Task: estimate the RPBE on r2SCAN geometries result for Sn_i in amorphous W2C (relaxation started from the biggest holes in the network, averaged over sites) (remark: the same calculation in r2SCAN missed its lab check; a learned potential made the glass; single hops understate the barrier to diffusion).
Answer: minimum single-hop barrier 2.93 eV and E_sol at the saddle point of the easiest hop, referenced to bulk Sn 5.32 eV

Task: estimate the r2SCAN-D4//ωB97X-D3(BJ) result for the product complex of the gas-phase protolysis Sc(N(CH3)2)3 + HCl → Sc(N(CH3)2)2Cl + HN(CH3)2 (spin-zero state) (remark: not checked against measurements).
Answer: ΔH(298 K) relative to separated reactants -261.2 kJ mol⁻¹

Q: What does LC-ωPBE-D3(BJ)/SMD//B3LYP-D4 give for the zirconium silicate model compound Si(OH)3-OZr(OH)3 undergoing neutral Si–O hydrolysis in aqueous medium (in neat water with 3 additional explicit waters, associative route) (remark: this method missed its lab check; the change with temperature is unreliable; the metal has fewer neighbors than in many solids, so may react far more easily than its film; the metal may hold too few waters; forms with a further bridge, which can be much lower, were left out)?
A: The log₁₀(k_TST/s⁻¹) per bond (pure H₂O, 80 °C) is 1.5 and the log₁₀(k_TST/s⁻¹) per bond (pure H₂O, 160 °C) is 3.3.

Q: What does r2SCAN meta-GGA give for an In atom (neighbours O at 2.07, 2.10, 2.15, 2.19 and 2.40 Å; nearest metal Zn at 3.31 Å; 3.0 Å from the defect) at interstitial H (charge +1; as a hydroxyl; nearest metals Zn at 2.3 Å, Zn at 2.3 Å, In at 2.6 Å, Ga at 2.8 Å and In at 3.0 Å) in amorphous oxide with a metal composition of In:Ga:Zn = 2:1:1 (remark: not checked against measurements; a learned potential made the glass; without the cell's charged background, about 0.2 eV higher per unit of positive charge; with the core hole its sign may differ)?
A: The initial-state ΔBE(In 1s) vs. the In mean in the defect-free film is 0.67 eV and the initial-state chemical shift of the In 1s XPS binding energy from the same atom's defect-free value is 0.38 eV.

Q: What does r2SCAN on r2SCAN+rVV10 geometries give for a freestanding (101)-oriented rutile TiO2 (P42/mnm) film 10 cation layers thick (without adsorbed species) (remark: not checked against measurements)?
A: The surface energy γ (mean of both faces) is 1.2 J/m^2 and the absolute electrostatic potential energy difference between the vacuum regions on either side of the slab is 0.00 eV.

Q: What does LAK on r2SCAN geometries give for a Ga atom (neighbours O at 1.88, 1.91 and 1.94 Å; nearest metal In at 2.99 Å; 1.81 Å from the defect) with the most spin in its sphere at an O vacancy holding one H (charge 0; as H on metal; the missing O was bonded to 3 In and 1 Ga; nearest metals Ga at 1.8 Å, In at 2.4 Å, In at 2.5 Å, In at 2.6 Å and Ga at 3.4 Å) in amorphous oxide with a metal composition of In:Ga:Zn = 2:1:2 (remark: not checked against measurements; a learned potential made the glass; it may ionize in a larger cell; the isotropic part lacks core polarization; this form is never the stable one in HSE06)?
A: The a_iso for ⁶⁹Ga is 3882 MHz, the gallium-69 principal hyperfine value of least magnitude is 3797 MHz, the ⁶⁹Ga HFC tensor principal value of intermediate magnitude is 3798 MHz and the principal value of A(⁶⁹Ga) with the largest magnitude is 4053 MHz.

Q: What does optB88-vdW//rev-vdW-DF2 give for the conversion of adsorbed CH2CHCCH and adsorbed oxygen into adsorbed CHCHCCH and adsorbed OH on Rh(211) (remark: not checked against measurements)?
A: The surface reaction energy ΔE, each adsorbate in its own cell is -0.09 eV.

Task: estimate the r2SCAN ΔSCF result for an In atom (with a share of the trapped electrons; neighbours O at 2.10, 2.17, 2.24 and 2.29 Å; nearest metal In at 2.92 Å; 1.67 Å from the defect) at an O vacancy holding one H (charge -1; as H on metal; the missing O was bonded to 3 In and 1 Ga; nearest metals In at 1.6 Å, In at 1.7 Å, In at 2.5 Å, In at 3.3 Å and In at 3.4 Å) in amorphous oxide with a metal composition of In:Ga:Zn = 4:1:1 (remark: not checked against measurements; a learned potential made the glass; it may ionize in a larger cell; metals trap two of the electrons, and in HSE06 such forms are almost never as stable as charge +1; without the cell's charged background, about 0.2 eV higher per unit of positive charge).
Answer: In 3d core-level binding energy shift relative to the In average in the defect-free film -0.59 eV